First-principles data

Fe4Sn2B in I4/mcm by r²SCAN → density 7.81 g cm⁻³, cohesive energy per atom 4.48 eV/atom, density of states at the Fermi level 0.517 per eV per atom
Dy$_{2}$Ru$_{2}$GaSi$_{3}$ in Amm2, neutral Dy vacancy, Dy-rich by r²SCAN → formation energy 4.4 eV
Y$_{5}$Ge$_{3}$C(0001) surface in P6$_{3}$/mcm by r²SCAN → work function 2.5 eV
TmTi31C32 in C2/m by r²SCAN → density of states at the Fermi level 0.124 per eV per atom
KHg$_{4}$Ga$_{5}$S$_{12}$ in P1 by r²SCAN → static ε$_{r}$ 13
SnGe4Si3 in P63mc by r²SCAN+rVV10 → cell volume per atom 23 Å³/atom
Ba15BiCu8W8O48 in P1 by r²SCAN+U → formation energy from the elements -2.4 eV/atom
Sc2MoSi2 in P4/mbm by r²SCAN, at 300 K with vibrations → mean atomic volume at T = 300 K (r²SCAN, lattice vibrations included) 17.32 Å³/atom
ordered Mg$_{0.2}$Cd$_{0.8}$O in I$\bar{4}$ by HSE → formation energy from the elements -1.3 eV/atom
Be$_{2}$GaGeSiN$_{5}$ in C222 by a fit to the RPA's screening (on r²SCAN's bands) → reciprocal screening length 1.46 Å⁻¹
K$_{2}$Mg$_{5}$B$_{4}$N$_{8}$ in C2/c by r²SCAN → density 2.01 g cm⁻³, E$_{hull}$ (compound itself excluded from the hull) 32 meV per atom, cohesive energy per atom 4.84 eV/atom
Mn$_{2}$C in I4/m by r²SCAN → cell volume per atom 12 Å³/atom
Ca$_{2}$PbF$_{6}$ in P$\bar{6}$ by r²SCAN → formation energy from the elements -3.6 eV/atom
AlBO$_{3}$ (aluminum orthoborate) in C2/c by r²SCAN+rVV10 → calculated band gap E$_{g}$ 7.5 eV
GeTa$_{2}$O$_{6}$ in P$\bar{1}$ by HSE → calculated smallest direct band-gap energy E$_{g}$,dir 3.40 eV
SrTeO4 in Pbcn by r²SCAN → formation energy from the elements -2.0 eV/atom
Ti$_{5}$CuAl$_{4}$ in P4/m by r²SCAN → B$_{0}$ 118 GPa
AlTi6O3 in R-3m by r²SCAN → formation energy from the elements -1.8 eV/atom
W$_{2}$B$_{2}$C in P6$_{3}$/mmc by the RPA on the rivals' mixture (on r²SCAN's orbitals) → ΔE$_{RPA}$ relative to the competing phase mixture -10 meV per atom
Al$_{16}$Sb$_{19}$(01$\bar{1}$2) surface in R3 by r²SCAN+rVV10 → E$_{surf}$ 0.8 J m⁻²
Sr16Ge3As2Te7 in P1, (100) surface by r²SCAN+rVV10 (remark: may be polar) → E$_{surf}$ 0.7 J m⁻²
Sr$_{2}$Pb$_{6}$La$_{4}$V$_{5}$S$_{22}$ in P$\bar{1}$, orbitals: La Pb S Sr V by r²SCAN+rVV10 → proportion of sulfur s states at the top of the valence band of a free-standing single layer 0.00 %, proportion of sulfur p states at the top of the valence band of a free-standing single layer 71 %, proportion of strontium s states at the top of the valence band of a free-standing single layer 0.00 %, Sr d-projected weight of the highest occupied states in a free-standing layer 1 %, proportion of vanadium s states at the top of the valence band of a free-standing single layer 0.00 %, V d-projected weight of the highest occupied states in a free-standing layer 0.00 %
tetragonal zirconium oxysulfide in P4/nmm by r²SCAN+rVV10 → density 5.64 g cm⁻³, E$_{hull}$ (compound itself excluded from the hull) 8 meV per atom, cohesive energy per atom 6.81 eV/atom; vs measured: ZrOS (phase not stated): density 4.87 g/cm³
RbScAl$_{4}$CSe$_{6}$ in F$\bar{4}$3m by r²SCAN+rVV10 → formation energy from the elements -1.2 eV/atom
La2MgO4 in I4/mmm, ion: O, by: vacancy, directions: 1 by a learned potential (on structures that it relaxed and DFT didn't) → O vacancy migration barrier along the lowest-energy path (machine-learning potential) 0.21 eV
Li$_{2}$Mg$_{3}$W$_{5}$N$_{10}$ in Cmcm by r²SCAN → B$_{0}$ 247 GPa
Zr$_{14}$O$_{3}$N$_{13}$ in Pm by GGA-PBEsol → B$_{0}$ 222 GPa
CsPt$_{5}$IrTe$_{2}$S$_{10}$ in P2/m by r²SCAN+rVV10, with faces that a learned potential relaxed and DFT didn't → 5 nm particle formation energy from slabs optimized with a machine learning potential rather than DFT -0.406 eV/atom
HfOSe in P213 by HSE → calculated smallest direct band-gap energy E$_{g}$,dir 4.14 eV, calculated E$_{gap}$ with SO coupling 3.17 eV
NiZn$_{20}$Si$_{19}$P$_{40}$ in P1 by HSE → calculated band gap E$_{g}$ 0.0 eV
CsNa2Th4Mg6P6N4F in I4/mmm by r²SCAN+rVV10 → calculated band gap E$_{g}$ 1.7 eV
RbLiO(100) surface in Cmce by r²SCAN → E$_{vac}$ − E$_{VBM}$ (semilocal DFT) 1.60 eV, electron affinity (semilocal DFT) -1.47 eV